According to r2SCAN meta-GGA, an H atom (of a hydroxyl; nearest O at 0.992 and 1.73 Å; its O has Zn at 1.92 Å (which has 4 O), In at 2.46 Å (4 O), In at 2.59 Å (6 O)) at interstitial H (charge -1; as a hydroxyl; nearest metals Zn at 2.5 Å, In at 2.8 Å, In at 3.0 Å, In at 3.1 Å and Zn at 3.2 Å) in amorphous In-Ga-Zn oxide (In:Ga:Zn = 2:1:2) (remark: such values missed their lab check, which had only other elements; a learned potential made the glass; metals trap two of the electrons, and in HSE06 such forms are almost never as stable as charge +1) has a ²H quadrupolar coupling constant (C_Q) of 0.215 MHz and an EFG asymmetry parameter η of 0.05.
According to r2SCAN meta-GGA, an H atom (neighbours Ga at 1.65 Å (which has 3 O), Ga at 1.79 Å (2 O); nearest O at 2.54 and 2.60 Å) at an O vacancy holding one H (charge -1; as H on metal; the missing O was bonded to 2 Ga and 1 Zn; nearest metals Ga at 1.4 Å, Zn at 1.8 Å, Ga at 2.2 Å, Ga at 3.1 Å and Ga at 3.2 Å) in amorphous Ga-Zn oxide (Ga:Zn = 2:1) (remark: such values missed their lab check, which had only other elements; a learned potential made the glass; metals trap two of the electrons) has a ²H quadrupolar coupling constant (C_Q) of 0.059 MHz and an EFG asymmetry parameter η of 0.52.
According to HSE06 on r2SCAN geometries, an H atom (of a hydroxyl; nearest O at 0.989 and 2.60 Å; its O has Ga at 1.91 Å (which has 5 O), Ga at 1.99 Å (5 O)) at interstitial H (charge -1; as a hydroxyl; nearest metals In at 2.4 Å, Ga at 2.4 Å, Ga at 2.5 Å, Ga at 2.8 Å and Ga at 3.1 Å) in a-InGaO (In:Ga = 1:1) (remark: such values missed their lab check, which had only other elements; a learned potential made the glass; it may ionize in a larger cell; metals trap two of the electrons, and in HSE06 such forms are almost never as stable as charge +1) has a ²H quadrupolar coupling constant (C_Q) of 0.240 MHz and an EFG asymmetry parameter η of 0.01.
At the HSE06 on r2SCAN geometries level, an H atom (of a hydroxyl; nearest O at 0.978 and 1.95 Å; its O has In at 2.09 Å (which has 6 O), Ga at 2.15 Å (5 O), In at 2.29 Å (6 O)) at interstitial H (charge +1; as a hydroxyl; nearest metals Ga at 2.5 Å, In at 2.6 Å, Ga at 2.7 Å, In at 2.9 Å and Ga at 2.9 Å) in In-Ga-Zn oxide (amorphous, 2:3:1 metal atomic ratio) (remark: such values missed their lab check, which had only other elements; a learned potential made the glass) shows a ²H quadrupolar coupling constant (C_Q) of 0.254 MHz and an EFG asymmetry parameter η of 0.03.